Calculated properties

At the PBEsol level, HfZr3O8 (hafnium zirconium oxide) (space group C222, No. 21) (remark: doubtful: it includes the strain energy of another functional's geometry) shows a formation energy per atom of -3.5 eV atom⁻¹.